Calculated properties

compound; symmetry; system; functional; remark; result
S₂Se₂TaW; P3m1, trigonal; (0001)-plane biaxial strain: +1%; DFT-LDA; -; electronic DOS in a window of about ±0.4 eV centered on the Fermi energy 0.342 states/eV per atom
lautite (AsCuS); Pnma, orthorhombic; +1% biaxial (010) strain at constant perpendicular cell length; DFT-LDA; -; "electronic DOS in a window of about ±0.4 eV centered on the Fermi energy 0.102 states/eV per atom; energy relative to the unstrained structure 2.220 meV per atom; average in-plane stress (tensile positive) 1.923 GPa"
CoFeMnPt; Pmmm, orthorhombic; (100)-plane biaxial strain: -0.5%; DFT (PBE); -; "electronic DOS in a window of about ±0.4 eV centered on the Fermi energy 1.198 states/eV per atom; highest spin magnetic moment among all atomic sites 2.980 Bohr magnetons; energy relative to the unstrained structure 0.544 meV per atom; average in-plane stress (tensile positive) -1.216 GPa"
TiRuO4; P21/c; at 10 GPa; DFT (PBEsol); -; "electronic DOS in a window of about ±0.4 eV centered on the Fermi energy 0.632 states/eV per atom; DOS spin polarization near E_F -11.15 %; highest spin magnetic moment among all atomic sites 0.281 Bohr magnetons"
C₇Hf₂Ta₅; I4/mmm, tetragonal; -; DFT (PBE); -; electronic DOS in a window of about ±0.4 eV centered on the Fermi energy 0.290 states/eV per atom
GeIr₃LaSi; P6₃/mmc, hexagonal; -; r2SCAN meta-GGA; -; electronic DOS in a window of about ±0.4 eV centered on the Fermi energy 0.273 states/eV per atom
C₅Si₇; P3m1, trigonal; at 4.5 GPa; r2SCAN+D3(BJ); doubtful: the k-mesh, or the interpolation on it, may be too coarse; electronic DOS in a window of about ±0.4 eV centered on the Fermi energy 0.191 states/eV per atom
Ti4GeSi7; C2; +3% uniaxial strain along [001], other dimensions held; DFT (PBEsol); doubtful: the average over energy may be far from the value at the Fermi level itself, and can even change the other way; electronic DOS in a window of about ±0.4 eV centered on the Fermi energy 0.363 states/eV per atom
GaGeSb₃Te₇; P3m1, trigonal; -; r2SCAN meta-GGA; -; electronic DOS in a window of about ±0.4 eV centered on the Fermi energy 0.230 states/eV per atom
TaNb5N6; Cm; -1.5% biaxial strain in the (001) plane; DFT-LDA; -; electronic DOS in a window of about ±0.4 eV centered on the Fermi energy 0.210 states/eV per atom
CdCoO2; Pmc21; spins ferromagnetic; PBE+U; -; "electronic DOS in a window of about ±0.4 eV centered on the Fermi energy 0.098 states/eV per atom; DOS spin polarization near E_F -60.18 %; highest spin magnetic moment among all atomic sites 2.583 Bohr magnetons"
HfNb3N4; Pmm2; -; revPBE; -; electronic DOS in a window of about ±0.4 eV centered on the Fermi energy 0.319 states/eV per atom
Nb2TiVSe8; C2/m; -0.75% biaxial strain in the (001) plane; r2SCAN meta-GGA; -; "electronic DOS in a window of about ±0.4 eV centered on the Fermi energy 0.439 states/eV per atom; DOS spin polarization near E_F 50.76 %; highest spin magnetic moment among all atomic sites 1.809 Bohr magnetons"
GeSi₇Ti₈; Fmmm, orthorhombic; -; PW91; -; electronic DOS in a window of about ±0.4 eV centered on the Fermi energy 0.598 states/eV per atom
N₃NbTa₂; P6̄2m, hexagonal; (0001)-plane biaxial strain: -0.5%; DFT (PBEsol); -; "electronic DOS in a window of about ±0.4 eV centered on the Fermi energy 0.079 states/eV per atom; energy relative to the unstrained structure 1.357 meV per atom; average in-plane stress (tensile positive) -4.180 GPa"
Co₃LiMg₂O₈; R3m, rhombohedral; -; DFT (PBEsol); doubtful; "electronic DOS in a window of about ±0.4 eV centered on the Fermi energy 0.446 states/eV per atom; DOS spin polarization near E_F -77.50 %"
WMo2VS8; Pmm2; -; r2SCAN meta-GGA; -; electronic DOS in a window of about ±0.4 eV centered on the Fermi energy 0.231 states/eV per atom
C₅GeSi₆; P3m1, trigonal; at 3 GPa; rev-vdW-DF2; -; electronic DOS in a window of about ±0.4 eV centered on the Fermi energy 0.140 states/eV per atom
HfNb₂Si₈Ti; Amm2, orthorhombic; -; PBEsol+SOC; -; electronic DOS in a window of about ±0.4 eV centered on the Fermi energy 0.409 states/eV per atom
O₄TiV; I4̄m2, tetragonal; Pmn2₁ symmetry before optimization; r2SCAN meta-GGA; -; "electronic DOS in a window of about ±0.4 eV centered on the Fermi energy 0.409 states/eV per atom; DOS spin polarization near E_F 97.92 %; highest spin magnetic moment among all atomic sites 1.019 Bohr magnetons"
B₂CMo₃; Amm2, orthorhombic; -; r2SCAN meta-GGA; -; electronic DOS in a window of about ±0.4 eV centered on the Fermi energy 0.443 states/eV per atom
Sr2TiRuO6; P4/mbm; -; DFT (PBEsol); -; "electronic DOS in a window of about ±0.4 eV centered on the Fermi energy 0.302 states/eV per atom; DOS spin polarization near E_F -13.96 %; highest spin magnetic moment among all atomic sites 0.780 Bohr magnetons"
Mo3SnSe8; Pmm2; on the lattice of Mo3SnS8; rev-vdW-DF2; -; electronic DOS in a window of about ±0.4 eV centered on the Fermi energy 0.299 states/eV per atom
C₅GeSi₄Sn₂; P3m1, trigonal; +2% biaxial (0001) strain at constant perpendicular cell length; r2SCAN meta-GGA; -; electronic DOS in a window of about ±0.4 eV centered on the Fermi energy 0.154 states/eV per atom
Pt₅S₇Se₃; P3m1, trigonal; P3m1 ordering, 30% unlike pairs; rev-vdW-DF2; -; "electronic DOS in a window of about ±0.4 eV centered on the Fermi energy 0.174 states/eV per atom; total energy minus that of the P3m1 configuration in which 20% of pairs are unlike -0.744 meV per atom"
MoNbSe₈W₂; P6̄m2, hexagonal; -; GFN1-xTB (tight binding); -; electronic DOS in a window of about ±0.4 eV centered on the Fermi energy 0.277 states/eV per atom
HfTa4NbC6; P3m1; +2.4% uniaxial strain along [11-20], other dimensions held; DFT (PBEsol); -; "electronic DOS in a window of about ±0.4 eV centered on the Fermi energy 0.309 states/eV per atom; energy relative to the unstrained structure 11.36 meV per atom; uniaxial stress (+ tensile, − compressive) 13.38 GPa"
MoO₉Re₂; P3̄m1, trigonal; -; DFT (PBEsol); -; electronic DOS in a window of about ±0.4 eV centered on the Fermi energy 0.183 states/eV per atom
HfN₃NbTi; P3̄m1, trigonal; P3̄m1 ordering, 33% unlike pairs; r2SCAN meta-GGA; -; "electronic DOS in a window of about ±0.4 eV centered on the Fermi energy 0.395 states/eV per atom; relative energy E_rel (reference: P3m1 ordering) -0.069 meV per atom"
HfO₈TiV₂; P2, monoclinic; -; PW91; -; "electronic DOS in a window of about ±0.4 eV centered on the Fermi energy 0.378 states/eV per atom; DOS spin polarization near E_F 98.80 %; highest spin magnetic moment among all atomic sites 1.071 Bohr magnetons"
Hf3Ta3Al6C10; P3m1; at 10 GPa; r2SCAN meta-GGA; -; electronic DOS in a window of about ±0.4 eV centered on the Fermi energy 0.177 states/eV per atom
alpha-AlC₂Ti₃; -; uniaxially strained by +3% along [0001], zero transverse strain; r2SCAN meta-GGA; -; electronic DOS in a window of about ±0.4 eV centered on the Fermi energy 0.309 states/eV per atom